LaSc$_2$S$_3$ (Immm, No. 71)
functional: SevenNet-l3i5 (machine-learned potential)
transverse speed of sound in a polycrystal: 2.816 km/s
elastic Debye temperature: 345.0 K

spinel cadmium gallate (Fd$\bar{3}$m, No. 227), point defect In$_\text{Ga}$, 1 of 8 replaced
functional: PET-OMAD-S (machine-learned potential)
substitution energy: 0.88 eV

CsRbLiInCl6 (F-43m), Cd substituting for In, 1 in 4
functional: DFT (PBEsol)
remark: doubtful
net spin moment of the cell: 0.496 μB
largest spin moment on one atom: 0.039 μB

SiGe (P1, No. 1), point defect C$_\text{Ge}$ (site 4 of 4), 1 of 16 replaced
functional: DFT (PBEsol)
remark: doubtful
substitution energy: 1.44 eV